rMS-RPBEl run on MnSiN2 (P6_3/mmc, hexagonal), at the lattice parameters of MnCN2 finished: net moment = 0.83 μB per atom
PBEsol+D3(BJ) run on C4H12Br2CuN20 (P4nc, tetragonal) finished: net moment = 0.03 μB per atom
DFT (r2SCAN) run on Cu2CoCrO4 (P-3m1), spins up-up-down finished: net moment = 0.12 μB per atom
hybrid DFT (HSE06) run on MoRuIrO6 (P-3m1, trigonal), 33% unlike-species pairs, P-3m1 ordering (remark: not the ground state) finished: net moment = 0.23 μB per atom
DFT (r2SCAN) run on Ba2RuFeO6 (Fm-3m, cubic), -0.75% strain applied along the [111] axis finished: net moment = 0.80 μB per atom
SOGGA run on FeNiTe (P-3m1, trigonal) finished: net moment = 0.88 μB per atom
r2SCAN+SOC run on μ-Nb6Co7 finished: net moment = 0.79 μB per atom
DFT (PBEsol) run on Sc3CoAg2 (P4/mmm, tetragonal), biaxially strained by +2.25% in the (001) plane finished: net moment = 0.08 μB per atom
DFT (PBEsol) run on Rh4NiCu (P3m1, trigonal), -0.8% strain applied along the [0001] axis finished: net moment = 0.25 μB per atom
HISS run on FeCo4Mn (P6/mmm) finished: net moment = 2.45 μB per atom
LDA+U run on Pb2FeTaO6 (P4/mmm, tetragonal) (remark: not the ground state) finished: net moment = 0.50 μB per atom
DFT (PBEsol) run on Hf3Co3Cu4 (P3m1, trigonal), at the lattice parameters of Ti3Co3Cu4 finished: net moment = 0.45 μB per atom
BEEF-vdW run on MnCo3Ni12 (P4/mmm, tetragonal) finished: net moment = 1.00 μB per atom
DFT (PBEsol) run on CoPt2In3 (P-3m1, trigonal) finished: net moment = 0.19 μB per atom
hybrid DFT (HSE06) run on CrV2CN2 (I4/mmm, tetragonal) (remark: not the ground state; doubtful) finished: net moment = 0.10 μB per atom
hybrid DFT (HSE06) run on MnPb2 (I4/mcm) (remark: not the ground state) finished: net moment = 1.33 μB per atom